| Compound | Symmetry | Method | Result |
|---|---|---|---|
| Ru₂VGa | Fm-3m | r2SCAN | unscreened plasma energy of free electrons 2.13 eV; lowest plasmon 17.03 eV; sunlight absorbed by an opaque piece 39 %; daylight through a 10 nm film 6 %; mean interband ε2 from 800 to 2500 nm 8.9 |
| SrPt3ZnB | P6/mmm | r2SCAN | resistivity times mean free path along worst axis 22.2 ×10⁻¹⁶ Ω m² |
| Hf₄In₂BN | P-3m1 | r2SCAN | interband ε2 (0.5 eV) 32; interband ε2 (0.75 eV) 27; interband ε2 (1 eV) 23; interband ε2 (1.25 eV) 27; interband ε2 (1.5 eV) 27; interband ε2 (2 eV) 19 |
| Ni₄PdN | C2/c | r2SCAN | electrons per atom (filled shells, Ni 3d) 8.8; band centre from the Fermi level (filled shells, Ni 3d) -1.89 eV; electrons per atom (filled shells, Pd 4d) 9.4; band centre from the Fermi level (filled shells, Pd 4d) -2.92 eV; electrons per atom (filled shells, N 2p) 4.2; band centre from the Fermi level (filled shells, N 2p) -7.42 eV |